DFT results

compound & space group & system & theory & work function [eV] & observed \\
\hline
orthorhombic Al$_{3}$Ni$_{5}$(100) slab & Pbam, #55 & 12.4 Å film & DFT (PBEsol) & 4.49 & - \\
cubic neptunium monotelluride(110) slab & Fm$\bar{3}$m, #225 & 8.6 Å film & DFT (PBEsol) & 3.32 & - \\
WMoIrAg & - & (001) film, about 10 Å thick (on the ordered crystal's own axes) & HISS+SOC & 4.25 & - \\
cubic GeLiLuNi(110) slab & F$\bar{4}$3m, #216 & 8.7 Å film & DFT (LDA) & 2.75 & - \\
Ti4MoC4 & I4/m & (100) surface, 10.1 Å film & r2SCAN+SOC & 3.78 & - \\
Rh2Pd & I4/mmm & (100) surface, 8.1 Å film & DFT (r2SCAN) & 4.62 & - \\
monoclinic Mo$_{6}$TaTi$_{2}$(010) slab & C2/m, #12 & 19.8 Å film & optB88-vdW & 4.40 & - \\
MgIrZn2 & I4/mmm & (100) surface, 7.6 Å film & DFT (LDA) & 3.84 & - \\
hexagonal Al$_{3}$Mg$_{3}$RhSi$_{2}$(10$\bar{1}$0) slab & P$\bar{6}$2m, #189 & 11.6 Å film & r2SCAN+SOC & 3.94 & - \\
hexagonal BaGa$_{3}$(10$\bar{1}$1) slab & P6$_{3}$/mmc, #194 & 7.3 Å film & DFT (r2SCAN) & 3.36 & - \\
tetragonal IrRhTi$_{4}$(101) slab & P4/mmm, #123 & 5.8 Å film & r2SCAN+SOC & 3.23 & - \\
NbRhAu & I4mm & (110) surface, 11.9 Å film & HISS & 4.99 & - \\
MgY2Cu2 & P4/mbm & (100) surface, 3.8 Å film & DFT (LDA) & 2.65 & - \\
Ta5W4Zn & - & (101) film, about 13 Å thick ({510} on the underlying cubic axes) & DFT (PBEsol) & 4.05 & - \\
orthorhombic HfSe$_{4}$Ti(110) slab & Imma, #74 & 12.9 Å film & DFT (PBEsol) & 5.38 & - \\
tetragonal rubidium(001) slab & I4/mmm, #139 & 16.0 Å film & LDA+SOC & 2.26 & Rb (Im-3m): work function 2.13 eV (mean of literature values) \\